{"compound": "titanium monoboride", "space_group": "Pnma", "method": "r2SCAN", "E_form [eV per atom]": -0.89, "measured": "formation enthalpy = -160.25 kJ/mol (single crystal, 298.15 K, reduced from 2340 K using estimated entropy and heat capacity; uncertainty 38 kJ/mol, Knudsen effusion mass spectrometry)"}
{"compound": "AgF₄In", "space_group": "P2₁/c", "method": "r2SCAN", "E_form [eV per atom]": -2.25}
{"compound": "CGeTaW₂", "space_group": "Cmcm", "method": "r2SCAN", "E_form [eV per atom]": -0.04}
{"compound": "CoNiS₄", "space_group": "P2₁/c", "method": "r2SCAN", "E_form [eV per atom]": -0.43}
{"compound": "FeGe₂O₆Zn", "space_group": "C2/c", "method": "r2SCAN+U", "E_form [eV per atom]": -1.79}
{"compound": "Be₂BiNi₃", "space_group": "P4/nmm", "method": "r2SCAN+rVV10", "E_form [eV per atom]": -0.27}
{"compound": "K2FeVS4", "space_group": "P4222", "method": "HSE06", "E_form [eV per atom]": -1.20}
{"compound": "BaO₄Sb₂", "space_group": "C2/c", "method": "r2SCAN", "E_form [eV per atom]": -1.92}
{"compound": "CI₃Na₃O₂", "space_group": "Cmcm", "method": "PBE", "E_form [eV per atom]": -1.27}
{"compound": "Ti3SbN", "space_group": "Cmcm", "method": "r2SCAN", "E_form [eV per atom]": -1.11}
{"compound": "AlBe₃CrN₅", "space_group": "P2₁", "method": "r2SCAN", "E_form [eV per atom]": -0.96}
{"compound": "ordered In₀.₅Al₀.₅N", "space_group": "I4̄2d", "method": "r2SCAN", "E_form [eV per atom]": -0.83}
{"compound": "Cl₆CuGaK₂", "space_group": "Fm3̄m", "method": "r2SCAN+rVV10", "E_form [eV per atom]": -1.60}
{"compound": "CaNiO₃", "space_group": "R3̄c", "method": "r2SCAN", "E_form [eV per atom]": -1.81}
{"compound": "BrI₅PdRb₂", "space_group": "Fmm2", "method": "r2SCAN+rVV10", "E_form [eV per atom]": -0.91}
{"compound": "Li4SnO4", "space_group": "P-43m", "method": "r2SCANh", "E_form [eV per atom]": -1.96}
{"compound": "C₃CuLi₂N₃", "space_group": "R3m", "method": "r2SCAN", "E_form [eV per atom]": -0.13}
{"compound": "Cl₂O₃Si₂", "space_group": "P321", "method": "optB86b-vdW", "E_form [eV per atom]": -2.32}
{"compound": "F₆MgNi", "space_group": "R3̄", "method": "r2SCAN+U", "E_form [eV per atom]": -2.41}
{"compound": "Al₂CuN₄P", "space_group": "I4̄", "method": "r2SCANh", "E_form [eV per atom]": -0.97}
{"compound": "cobalt diphosphide", "space_group": "P2₁/c", "method": "PBE", "E_form [eV per atom]": -0.57}
{"compound": "FeF3", "space_group": "Immm", "method": "PBE+U", "E_form [eV per atom]": -2.38, "measured": "FeF3 (R-3c): formation enthalpy = -1042.3 kJ/mol, or -2.7007 eV/atom (298 K)"}
{"compound": "F₄InNa", "space_group": "P3", "method": "r2SCAN", "E_form [eV per atom]": -2.87}
{"compound": "MnReF6", "space_group": "R3", "method": "r2SCAN+U", "E_form [eV per atom]": -2.49}